With r2SCAN meta-GGA, we obtain for Ba₂Cu₃O₆ (No. 10) an average Bader charge of Ba of 1.61 e, an average Bader charge of Cu of 1.17 e and an average Bader charge of O of -1.12 e.